Calculated properties

Crystal  Functional  Remark  Result
amorphous Ga2O3 on monolayer MoTe2  r²SCAN with hybrid band edges  a learned potential made the glass; this method failed its lab check  conduction band offset (barrier for electrons) -0.324 eV; valence band offset (barrier for holes) 3.636 eV
Pd(100)/1L-MoSSe (Se side down) contact  r²SCAN+rVV10 with HSE06 band edges  this method failed a lab check: a barrier's change between two contacts, against spectra  n-type SBH 1.135 eV; p-type SBH 0.812 eV
P-43m Cu3VSe4(100)/I-42m Ag2ZnSnS4(001) interface  r²SCAN+rVV10 with HSE06 band edges  -  valence band offset Ev(Cu3VSe4) − Ev(Ag2ZnSnS4) 0.19 eV; conduction band offset Ec(Cu3VSe4) − Ec(Ag2ZnSnS4) 0.56 eV
junction between Ag0.5K0.5TaO3 and LaSc0.25Ga0.75O3 on a (001) LaSc0.25Ga0.75O3 substrate  a dielectric-dependent hybrid with spin–orbit coupling  -  valence band offset Ev(K0.5Ag0.5TaO3) − Ev(LaGa0.75Sc0.25O3) 0.268 eV; theoretical bandgap of Ag0.5K0.5TaO3 3.589 eV; theoretical bandgap of LaSc0.25Ga0.75O3 6.467 eV
SnS2/GeH vdW heterojunction  r²SCAN+rVV10 with HSE06 band edges  unreliable, as it has next to no gap; this method failed a lab check: barrier for holes  valence band offset Ev(GeH) − Ev(SnS2) 2.281 eV
P4_2/mnm MgTa2O6(101)/R-3c AlF3(01-12) junction  r²SCAN+rVV10  -  work of separation 2.00 J m-2; d_min (film–substrate) 1.82 Å; interface dipole potential -2.11 eV
I4/mmm In(101)/Pnma SrCaSn(001) junction  r²SCAN+rVV10  this method failed a lab check: work of separation  work of separation 1.20 J m-2
crystalline Pd/HfO2 gate stack  r²SCAN with HSE06 band edges  a learned potential made the glass; doubtful  p-type SBH 2.894 eV